{"formula": "hydroxylated m-HfO2(001), OH_br density = 7.6 nm⁻² (br = bridging)", "case": "reaction O-H* + O-HfCl3* → (O)2HfCl2* + HCl (later ligand exchange; following O-H* + HfCl4 → O-HfCl3* + HCl; the grafted Hf is bonded to two O and one OH of the surface; one surface proton has also moved), 1.06 nm² cell", "xc": "r²SCAN+rVV10", "remark": "not checked against measurements; may be largely strain", "reaction energy (to the separated products) [eV]": 1.89, "reaction energy (to the adsorbed products, before desorption) [eV]": 1.40, "desorption energy of the gaseous product [eV]": 0.49}
{"formula": "cyclo[C(CHCH3)CHCHCHCH]* → cyclo[C(CHCH2)CHCHCHCH]* + H* on CsCl-type RuSi(110) with mixed Ru/Si termination", "xc": "r²SCAN+rVV10//rev-vdW-DF2", "remark": "not checked against measurements", "reaction energy (each species adsorbed separately) [eV]": 0.16}
{"formula": "the reaction AlH3Cl* + WCl4* → WHCl4* + AlH2Cl* on W(110)", "xc": "RPBE//rev-vdW-DF2", "remark": "this method puts whole depositions too far uphill", "reaction energy (each species adsorbed separately) [eV]": -0.17}
{"formula": "dissociation of adsorbed CH2OH into adsorbed HCHO and H on Mo/Si-terminated tetragonal MoSi2(110)", "xc": "RPBE//rev-vdW-DF2", "remark": "not checked against measurements", "reaction energy (each species adsorbed separately) [eV]": -0.56}
{"formula": "CNH2* → NH2* + C* on C-precovered Rh(111) (4.0 C/nm²)", "case": "1.01 nm² cell", "xc": "r²SCAN+rVV10//rev-vdW-DF2", "remark": "not checked against measurements; the slab's lower magnetic state isn't used", "reaction energy (each species adsorbed separately) [eV]": 0.82}
{"formula": "elementary step MoO2I2* + * → MoOI2* + O* on Mo5Si3(110) with Si termination", "xc": "rev-vdW-DF2", "remark": "this method puts whole depositions too far uphill", "reaction energy (each species adsorbed separately) [eV]": -1.10}
{"formula": "Pt(111) with 0.9 F/nm² on the terrace", "case": "etch step *Pt + *F → PtF(g) (the Pt is an adatom, and takes F from the terrace), 1.07 nm² cell", "xc": "RPBE//r²SCAN+rVV10", "remark": "not checked against measurements; another form of the site takes a further ligand with no barrier; its electronic state is in doubt", "reaction energy (to the adsorbed products, before desorption) [eV]": -1.09}
{"formula": "elementary step CH3CH2CH3* + * → CH3CHCH3* + H* on NiSi2(111) with Si termination", "xc": "RPBE//rev-vdW-DF2", "remark": "not checked against measurements", "reaction energy (each species adsorbed separately) [eV]": -0.04}
{"formula": "Ru(0001): cyclo[C(CH2CH3)CH2CH2CH2CH]* → cyclo[C(CH2CH3)CH2CH2CHCH]* + H*", "xc": "RPBE//rev-vdW-DF2", "remark": "not checked against measurements", "reaction energy (each species adsorbed separately) [eV]": -0.22}
{"formula": "the reaction RuH2(PF3)3* → RuH2(PF3)2* + PF3* on Al-terminated RuAl(100)", "xc": "rev-vdW-DF2", "remark": "this method puts whole depositions too far uphill; an adsorbate has partly split", "reaction energy (each species adsorbed separately) [eV]": -2.54}
{"formula": "the reaction Al(CH3CH(CH2)CH3)I* → Al(CH3CH(CH2)CH3)* + I* on Al-terminated θ-CuAl2(001)", "xc": "r²SCAN+rVV10//rev-vdW-DF2", "remark": "this method puts whole depositions too far uphill", "reaction energy (each species adsorbed separately) [eV]": 0.02}
{"formula": "elementary step SiI2CH3* + * → SiICH3* + I* on NbSi2(10-12) with Si termination", "xc": "RPBE//rev-vdW-DF2", "remark": "not checked against measurements", "reaction energy (each species adsorbed separately) [eV]": -0.44}